Ba-doped, O-deficient tetragonal Hf0.5Zr0.5O2 (P42/nmc) with Ba on 3.12% of cation sites and compensating vacancies on 1.56% of O sites, epitaxial constraint: polar phase (001), biaxial strain +1%, orientation of lowest energy for this phase, 1 SQS, Zr16Hf15BaO63 by r2SCAN+rVV10 (remark: the tetragonal cell is distorted, and is tetragonal only on average) -> average Bader charge per Hf atom 2.73 e